Calculated properties

| formula | symmetry | system | theory | remark | surface energy σ [J m-2] |
|---|---|---|---|---|---|
| NiPdSrZn(11-20) surface | R3m | 6.4 Å thick | N12 | doubtful: it includes the strain energy of another functional's geometry | 1.04 |
| BBi2Pd6(111) surface | Fm-3m | 9.6 Å thick | DFT-r2SCAN | - | 0.82 |
| CdS5Zn4(010) surface | Imm2 | 9.6 Å thick | Stillinger-Weber (force field) | - | 1.15 |
| F6HHgLi2(100) surface | C2/m | 11.2 Å thick | HSE03+SOC | doubtful: it includes the strain energy of another functional's geometry | 0.14 |
| SeTi3(010) surface | Cmcm | 9.4 Å thick | mBEEF | doubtful: it includes the strain energy of another functional's geometry | 2.02 |
| AgCa3Mg2(110) surface | P4/mmm | 5.2 Å thick | DFT-HSE06 | doubtful: it includes the strain energy of another functional's geometry | 0.53 |
| ZrSi2O6 | C2/c | (001) surface, 10.2 Å film | r2SCAN+rVV10 | - | 1.71 |
| BiF6Rb(11-20) surface | R-3 | 11.7 Å thick | DFT-PBEsol | - | 0.07 |
| μ-phase Ni7Ta6(10-11) surface | - | 12.3 Å thick | MACE-MPA-0 (machine-learned potential) | - | 2.74 |
| Y2Ni3 | Cmce | (110) surface, 8.8 Å film | DFT-HSE06 | doubtful: it includes the strain energy of another functional's geometry | 1.51 |
| CoPTe(010) surface | P21/c | 8.7 Å thick | DFT-r2SCAN | - | 1.05 |
| KTe2Y(10-10) surface | R-3m | 7.7 Å thick | MACE-MPA-0 (machine-learned potential) | - | 0.59 |
| Cu2GaZr(110) surface | Fm-3m | 8.7 Å thick | r2SCAN+SOC | - | 1.71 |
| Ag5Pt4(110) surface | I4/mmm | 12.0 Å thick | DFT-r2SCAN | - | 1.70 |
| Zn2STe | R3m | (11-20) surface, 4.0 Å film | WC | - | 0.29 |
| C2Sc4SeSn(11-20) surface | P-6m2 | 5.1 Å thick | DFT-r2SCAN | - | 1.59 |
| P2Ru3Ti(110) surface | Pmc21 | 9.8 Å thick | DFT-r2SCAN | - | 2.29 |
| BiCa2F(110) surface | P21/c | 10.6 Å thick | SevenNet-l3i5 (machine-learned potential) | - | 0.45 |
| Ga2SrZn(001) surface | Cmcm | 6.7 Å thick | DFT-PBEsol | - | 0.65 |
| NbRuTa2(110) surface | Fm-3m | 9.0 Å thick | r2SCAN+SOC | - | 2.70 |
| MgSr2Zn(110) surface | P4/mmm | 5.5 Å thick | r2SCAN+SOC | - | 0.50 |
| RhW(101) surface | P4/mmm | 4.5 Å thick | DFT-PBEsol | - | 2.77 |
| PdCuZnAl | F-43m | (110) surface, 10.6 Å film | r2SCAN+SOC | - | 1.36 |
| Ti3Bi | I4/mcm | (100) surface, 10.7 Å film | DFT-PBEsol | - | 1.27 |